## β-Si3N4(0001) with 6.0 NH2 and 6.0 NH per nm², reaction N-H* + ZnMe2 → N-ZnMe* + CH4 (first ligand exchange), 1.50 nm² cell
rev-vdW-DF2//r2SCAN+rVV10 results
remark: r2SCAN+rVV10 missed its lab check on barriers
Ea (from the adsorbed state): 1.31 eV
ETS relative to the separated reactants: 0.89 eV
reverse barrier from the adsorbed products: 1.76 eV
effective barrier with desorption included (largest climb from any state to a later one along the reaction path): 1.31 eV

## otherwise clean GaN(11-20), reaction N2H4(g) + H* → N2H3* + H2(g) (exchange with a surface group; the molecule's H atom bonds to the surface group's H atom, and the rest of the molecule stays on the surface) at a surface Ga atom, A_cell = 1.14 nm²
HSE06-D3(BJ)//r2SCAN+rVV10 results
remark: not checked against measurements
Ea (from the adsorbed state): 1.79 eV
ETS relative to the separated reactants: -0.24 eV
reverse barrier from the adsorbed products: 0.55 eV

## non-crystalline AlOF, ligand transfer F* + SOCl2 → Cl* + SOFCl, which hands Cl to a top Al atom (originally bonded to 4 F and 2 O), 1.39 nm² slab cell
RPBE//r2SCAN+rVV10 results
remark: r2SCAN+rVV10 missed its lab check on barriers; a higher saddle may lie on the way; a lower path may exist; one site of one small amorphous model; the barrier may be largely the molecule's release from another site; the starting site has a lower form
intrinsic activation energy (relative to the adsorbed reactant): 1.24 eV
TS energy relative to separated reactants: 1.50 eV
backward barrier from an intermediate: -0.03 eV

## ZnF₂(110) surface, ligand transfer F* + Hacac → acac* + HF, which hands acac to a top Zn atom (originally bonded to 5 F), 1.65 nm² slab cell
HSE06-D3(BJ)//r2SCAN+rVV10 results
remark: r2SCAN+rVV10 missed its lab check on barriers; a lower path may exist
intrinsic activation energy (relative to the adsorbed reactant): 0.97 eV
TS energy relative to separated reactants: -0.60 eV
reverse barrier from the adsorbed products: 0.05 eV

## bare Co(0001) facet, reaction WF5* → WF4* + F* (further dissociation; following WF6 → WF5* + F*; the grafted W is bonded to five Co of the surface), in-plane supercell area 0.84 nm²
r2SCAN+rVV10 results
remark: not checked against measurements
barrier height: 0.08 eV
reverse reaction barrier: 0.35 eV

## bare Cu(110) facet, reaction Ti(NMe2)4 → Ti(NMe2)3* + NMe2* (dissociative adsorption), in-plane supercell area 1.08 nm²
r2SCAN+rVV10 results
remark: this method missed its lab check on barriers; a structure isn't fully relaxed; crowded by its periodic images
activation barrier from the adsorbed state: 0.74 eV
transition state energy with respect to the isolated reactants: -1.61 eV
reverse reaction barrier: 0.67 eV
overall reaction barrier, maximum energy rise from any state to a subsequent state: 0.74 eV

## β-ZrF₄(100) with one added ZrF₄ unit, ligand transfer F* + AlCl(CH3)2 → Cl* + AlF(CH3)2, which hands Cl to the added Zr atom (originally bonded to 6 F), 1.54 nm² slab cell
rev-vdW-DF2//r2SCAN+rVV10 results
remark: r2SCAN+rVV10 missed its lab check on barriers; a higher saddle may lie on the way; a lower path may exist; the saddle may be that of another motion
intrinsic activation energy (relative to the adsorbed reactant): 0.36 eV
TS energy relative to separated reactants: -1.00 eV
reverse barrier from the adsorbed products: 0.46 eV
overall activation energy with desorption included, taken as the largest climb from any state to a later one: 1.59 eV

## SiO₂(10-10) α-quartz surface bearing 7.6 vicinal silanols/nm², reaction O-H* + WF6 → O-WF5* + HF (first ligand exchange), in-plane supercell area 1.31 nm²
RPBE//r2SCAN+rVV10 results
remark: r2SCAN+rVV10 missed its lab check on barriers
activation barrier from the adsorbed state: 1.28 eV
transition state energy with respect to the isolated reactants: 1.53 eV
reverse barrier from the adsorbed products: 0.19 eV
overall reaction barrier, maximum energy rise from any state to a subsequent state, including product desorption: 1.53 eV

## otherwise H-covered Ge(001) with a (2×1) reconstruction, reaction GeCl4(g) → GeCl3* + Cl* (dissociative adsorption) at the two atoms of one dimer (bare Ge and bare Ge), in-plane supercell area 2.56 nm²
HSE06-D3(BJ)//r2SCAN+rVV10 with a ωB97M-V cluster correction results
remark: r2SCAN+rVV10 missed its lab check on barriers
activation barrier from the adsorbed state: 0.32 eV
transition state energy with respect to the isolated reactants: -0.29 eV
reverse reaction barrier: 2.40 eV
overall reaction barrier, maximum energy rise from any state to a subsequent state: 0.32 eV

## bare α-Al2O3(0001), reaction SiH(NMe2)3 → SiH(NMe2)2* + NMe2* (dissociative adsorption), A_cell = 1.37 nm²
rev-vdW-DF2//r2SCAN+rVV10 results
remark: r2SCAN+rVV10 missed its lab check on barriers
Ea (from the adsorbed state): 0.46 eV
ETS relative to the separated reactants: -1.80 eV

## bare Ta(110) facet, reaction Cl* + H* → HCl (ligand's removal by adsorbed hydrogen; following HCl → Cl* + H*), in-plane supercell area 1.23 nm²
r2SCAN+rVV10 results
remark: not checked against measurements; no saddle was found
barrier height: 3.97 eV

## H-passivated Ge(001)-(2×1), reaction Si2H6(g) + H* → Si2H5* + H2(g) (exchange with a surface group; the molecule's Si atom gives one of its own H atoms to the leaving group, and takes the surface's) at a surface Sn atom next to Ge, in-plane supercell area 2.56 nm²
ωB97M-V//r2SCAN+rVV10 with a CCSD(T) cluster correction results
remark: not checked against measurements
activation barrier from the adsorbed state: 2.39 eV
transition state energy with respect to the isolated reactants: 1.93 eV
reverse barrier from the adsorbed products: 2.58 eV
overall reaction barrier, maximum energy rise from any state to a subsequent state, including product desorption: 2.39 eV

## otherwise H-passivated C(111) diamond surface, reaction H(g) + CH3* → CH4(g) (abstraction by a radical) at a surface C atom, neighbouring C capped by H, 0.88 nm² simulation cell
rev-vdW-DF2//r2SCAN+rVV10 results
remark: r2SCAN+rVV10 missed its lab check on barriers
activation barrier from the adsorbed state: 0.91 eV
transition state energy with respect to the isolated reactants: 0.87 eV
reverse barrier from the adsorbed products: 2.21 eV

## silicon (100)-(2×1) with a single chlorine on each dimer atom, etch step (*O)2(*SiCl)SiCl + Cl(g) → (*O)(*SiCl)SiCl2 + *O• (Cl• breaking the Si-O back bond, from the Si side; O inserted in two of its back bonds), 1.18 nm² slab cell
RPBE//r2SCAN+rVV10 results
remark: r2SCAN+rVV10 missed its lab check on barriers; a lower path may exist; any barrier to the etchant's arrival is left out; its electronic state is in doubt; other bonds change too; semilocal DFT tends to lower or remove radicals' barriers; the saddle covers only a later part of the step
forward activation energy, relative to the initial state (IS): 0.24 eV

## OH-covered wurtzite ZnO(0001) with 5.6 bridging OH groups per nm², reaction O-Sn(NMe2)3* + H2O → O-Sn(NMe2)2(OH)* + HNMe2 (co-reactant's ligand exchange; following O-H* + Sn(NMe2)4 → O-Sn(NMe2)3* + HNMe2; the grafted Sn is bonded to one O and one OH of the surface), in-plane supercell area 1.08 nm²
rev-vdW-DF2//r2SCAN+rVV10 results
remark: r2SCAN+rVV10 missed its lab check on barriers; a higher saddle may lie on the way; the barrier may be largely the molecule's release from another site; the polar slab has an unscreened field
activation barrier from the adsorbed state: 1.23 eV
transition state energy with respect to the isolated reactants: 0.07 eV
reverse barrier from the adsorbed products: 1.07 eV

## otherwise clean GaAs(001)-c(4×4)β, reaction C(CH3)3* → H* + CH2C(CH3)2(g) (β-hydride elimination; the group's β H atom goes to a surface As atom that is two bonds from its site) at the two atoms of one dimer (As-C(CH3)3 and bare As), dimer in the middle position of its block, in-plane cell area 1.28 nm²
RPBE//r2SCAN+rVV10 results
remark: not checked against measurements; a higher saddle may lie on the way; the saddle covers only part of the step
barrier height: 0.96 eV

## amorphous Si2N2O with 1.7 NH2, 3.4 OH and 3.4 NH per nm², etch step (*NH)2(*O)Si(OH) + HF(g) + NH3(g) → (*NH)2SiF(OH) + *OH + NH3(g) (HF breaking the Si-O back bond, with NH3 as the proton's relay), at the Si that starts bonded to O at 1.62, O at 1.66, N at 1.70 and N at 1.73 Å, whose 1.66 Å bond breaks, 1.18 nm² cell
r2SCAN+rVV10 results
remark: this method missed its lab check on barriers; a higher saddle may lie on the way; a proton is already shared or passed in the adsorbed state; its edge-sharing tetrahedra may be unusually reactive; one patch of a glass that a learned potential made; one site of one small amorphous model; the surface is metastable, as it has a lower form
energy barrier from the adsorbed reactants to the transition state: 1.39 eV

## La₂O₃ (0001) (hexagonal, hydroxylated, 10.0 OH/nm²), reaction O-TiCl3* + H2O → O-TiCl2(OH)* + HCl (co-reactant's ligand exchange; following O-H* + TiCl4 → O-TiCl3* + HCl; the grafted Ti is bonded to one O and two OH of the surface), in-plane supercell area 1.20 nm²
HSE06-D3(BJ)//r2SCAN+rVV10 results
remark: r2SCAN+rVV10 missed its lab check on barriers; the barrier may be largely the molecule's release from another site
activation barrier from the adsorbed state: 1.03 eV
transition state energy with respect to the isolated reactants: 0.06 eV
backward barrier from an intermediate: 0.88 eV
overall reaction barrier, maximum energy rise from any state to a subsequent state, including product desorption: 1.59 eV

## clean GaSb(110), reaction GeH4(g) → GeH3* + H* (dissociative adsorption; GeH3 goes to the Ga atom and H to the Sb atom) at two bonded surface atoms (bare Ga and bare Sb), 1.58 nm² cell
rev-vdW-DF2//r2SCAN+rVV10 results
remark: r2SCAN+rVV10 missed its lab check on barriers
activation barrier from the adsorbed state: 0.98 eV
transition state energy with respect to the isolated reactants: 0.70 eV
reverse reaction barrier: 0.67 eV
overall reaction barrier, maximum energy rise from any state to a subsequent state: 0.98 eV

## bare Al(111) facet, reaction AlMe3 → AlMe2* + Me* (dissociative adsorption), in-plane supercell area 1.10 nm²
r2SCAN+rVV10 results
remark: this method missed its lab check on barriers
activation barrier from the adsorbed state: 0.24 eV
transition state energy with respect to the isolated reactants: -0.44 eV
reverse reaction barrier: 0.04 eV
overall reaction barrier, maximum energy rise from any state to a subsequent state: 0.24 eV

## non-crystalline LaAlO₃, reaction Al-O + CH3OH → Al-OCH3 + H-O of one molecule with one Al-O bond, for one 1.72 Å Al–O bond chosen for a low-energy transition state, attacked Al bonded to 4 O, leaving O bonded to 1 Al and 2 La at 103° and 143° to that bond
r2SCAN on r2SCAN+rVV10 geometries results
remark: barely checked against measurements; a learned potential made the glass; other bonds change too; probably about 0.2 eV too low, to judge by coupled cluster on molecules; the search is unsure in glasses with a metal; includes the molecule's move from another atom, where it may react more easily; the attacked bond doesn't fully break; a higher saddle may lie on the way
reaction barrier measured from the molecule's most stable state beside the bond: 0.54 eV

## hydroxyl-covered β-Ga₂O₃(010) surface bearing 5.8 terminal and 5.8 bridging OH groups nm⁻², reaction OH* + NH3 → NH2* + H2O (surface group's replacement), in-plane supercell area 1.37 nm²
rev-vdW-DF2//r2SCAN+rVV10 results
remark: not checked against measurements; the barrier may be largely the molecule's release from another site
activation barrier from the adsorbed state: 1.03 eV
transition state energy with respect to the isolated reactants: 0.00 eV
reverse barrier from the adsorbed products: 0.28 eV
overall reaction barrier, maximum energy rise from any state to a subsequent state, including product desorption: 1.28 eV

## GaN (10-10) (clean, 1 Sc in nearest like top-layer site not bonded to reaction site), reaction Ga(CH3)3(g) → Ga(CH3)2* + CH3* (dissociative adsorption; Ga(CH3)2 goes to the N atom and CH3 to the Ga atom) at two bonded surface atoms (bare Ga and bare N), in-plane supercell area 1.32 nm²
ωB97M-V//r2SCAN+rVV10 results
remark: r2SCAN+rVV10 missed its lab check on barriers
activation barrier from the adsorbed state: 0.09 eV
transition state energy with respect to the isolated reactants: -2.03 eV
reverse reaction barrier: 0.63 eV

## MgF₂(110) surface, ligand transfer F* + Ga(CH3)3 → CH3* + GaF(CH3)2, which hands CH3 to a top Mg atom (originally bonded to 5 F), 1.58 nm² slab cell
RPBE//r2SCAN+rVV10 results
remark: r2SCAN+rVV10 missed its lab check on barriers; a lower path may exist; no saddle was found; the ligand ends on another atom
intrinsic activation energy (relative to the adsorbed reactant): 1.45 eV

## bare GaP(110), etch step (*Cl)2(*PH)GaCl → the surface without it + GaCl3(g) (GaCl3 leaving; once the site has reacted with 3 HCl), 1.25 nm² cell
RPBE//r2SCAN+rVV10 results
remark: not checked against measurements; no saddle was found
activation energy barrier: 0.59 eV

## InN(0001)-2×2, N adatom structure, H-covered, reaction Ga(CH3)3(g) + H* → Ga(CH3)2* + CH4(g) (exchange with a surface group; the molecule's C atom bonds to the surface group's H atom, and the rest of the molecule stays on the surface) at a surface N adatom, in-plane supercell area 1.30 nm²
rev-vdW-DF2//r2SCAN+rVV10 results
remark: not checked against measurements
forward barrier from an intermediate state: 1.70 eV
transition state energy with respect to the isolated reactants: -0.16 eV
backward barrier from an intermediate: 1.68 eV

## CaF2(111), ligand transfer F* + HCl → Cl* + HF, which hands Cl to a top Ca atom (originally bonded to 7 F), 1.52 nm² cell
rev-vdW-DF2//r2SCAN+rVV10 results
remark: r2SCAN+rVV10 missed its lab check on barriers; a higher saddle may lie on the way
intrinsic activation energy (relative to the adsorbed reactant): 0.13 eV
TS energy relative to separated reactants: -0.20 eV
reverse barrier from the adsorbed products: 0.28 eV

## uncovered Au(111) surface, etch step SF6(g) → F (on 2 Au) + SF5 (on 2 Au), where the SF5 is held only through its F, with no bond from its S to the surface (SF6 breaking its S-F bond), 1.16 nm² slab cell
rev-vdW-DF2//r2SCAN+rVV10 results
remark: not checked against measurements; a higher saddle may lie on the way; the saddle covers only a later part of the step; the saddle may be that of another motion
intrinsic activation energy (relative to the adsorbed reactant): 0.40 eV
TS energy relative to separated reactants: 0.23 eV
overall activation energy, taken as the largest climb from any state to a later one: 0.40 eV

## amorphous SiC:H with a hydrogen content of 42 at.% (simulation cell Si₄₀C₄₄H₆₀), reaction Si-C + HBr → Si-Br + H-C of one molecule with one Si-C bond, bond with min. ETS among those tested
rev-vdW-DF2 on r2SCAN+rVV10 geometries results
remark: barely checked against measurements; the glass is a bond-switching model; probably about 0.2 eV too low, to judge by coupled cluster on molecules; counts from a state in which the molecule or bond has already parted; the molecule is no longer intact at the start
reaction barrier measured from the molecule's most stable state beside the bond: 0.49 eV

## Si₀.₅Ge₀.₅(100) with dimer Si sites terminated by OH and dimer Ge sites by H, in a side-to-side alternating pattern along the row, reaction O-H* + Si2Cl6 → O-Si(SiCl3)Cl2* + HCl (first ligand exchange; SiCl3 = trichlorosilyl), in-plane supercell area 1.22 nm²
ωB97M-V//r2SCAN+rVV10 results
remark: r2SCAN+rVV10 missed its lab check on barriers; one random arrangement of the alloy
activation barrier from the adsorbed state: 0.66 eV
transition state energy with respect to the isolated reactants: -0.04 eV
reverse barrier from the adsorbed products: 0.98 eV
overall reaction barrier, maximum energy rise from any state to a subsequent state, including product desorption: 0.66 eV

## bare NiO(100), etch step CCl4(g) → CCl3 (on 2 Ni) + Cl (on 1 Ni), where the CCl3 is held only through its Cl, with no bond from its C to the surface (CCl4 breaking its C-Cl bond), 1.38 nm² cell
HSE06-D3(BJ)//r2SCAN+rVV10 results
remark: not checked against measurements; a spin crossing wasn't calculated; no Hubbard U
intrinsic activation energy (relative to the adsorbed reactant): 1.46 eV
TS energy relative to separated reactants: 0.74 eV
Ea,rev: 0.21 eV
overall activation energy, taken as the largest climb from any state to a later one: 1.46 eV

## pristine AlAs(110), reaction Si2H6(g) → SiH3* + SiH3* (dissociative adsorption; SiH3 goes to the Al atom and SiH3 to the As atom) at two bonded surface atoms (bare Al and bare As), A_cell = 1.36 nm²
RPBE//r2SCAN+rVV10 results
remark: r2SCAN+rVV10 missed its lab check on barriers
Ea (from the adsorbed state): 1.18 eV
ETS relative to the separated reactants: 1.28 eV
reverse barrier height: 1.40 eV
effective barrier (largest climb from any state to a later one along the reaction path): 1.28 eV